crystal & symmetry & case & method & result \\
\hline
tetragonal Cu4CsS3 & P4/mmm, no. 123 & neutral copper vacancy (V(Cu)), 32-atom cell & r²SCAN & DOS within ~0.4 eV of EF 0.556 states/eV per atom \\
tetragonal SnMg2SrSi & I4mm, no. 107 & - & PBEsol & DOS within ~0.4 eV of EF 0.375 states/eV per atom \\
orthorhombic ordered Nb3In0.25Al0.75 & Pmmm, no. 47 & - & PBEsol & DOS within ~0.4 eV of EF 1.218 states/eV per atom \\
CsCl-type RuTi & - & manganese-on-titanium substitution (Mn(Ti)), 6.25% Mn & r²SCAN & DOS within ~0.4 eV of EF 0.300 states/eV per atom; DOS spin polarization near EF 20.65 %; net magnetic moment of the simulation cell (spin only) 4.485 Bohr magnetons; maximum local spin moment 3.999 Bohr magnetons \\
Ca8Pd5AuZn2 & Fmm2 & - & PBEsol & DOS within ~0.4 eV of EF 0.452 states/eV per atom; formation energy referenced to the Pmm2 phases of Ca4Au3Zn and Ca4Pd3Zn -9.973 meV/atom \\
monoclinic Al2In3N3As2 & Cm, no. 8 & neutral interstitial fluorine (F(i)), 30-atom cell & vdW-DF-cx & DOS within ~0.4 eV of EF 0.078 states/eV per atom \\
Ni & - & tin substitutional (Sn(Ni)), 1 in 27 & r²SCAN & DOS within ~0.4 eV of EF 1.182 states/eV per atom; DOS spin polarization near EF -71.11 %; maximum local spin moment 0.801 Bohr magnetons \\
tetragonal NbHf4C2N3 & I4mm, no. 107 & neutral niobium vacancy (V(Nb)), 50-atom cell & r²SCAN & DOS within ~0.4 eV of EF 0.235 states/eV per atom \\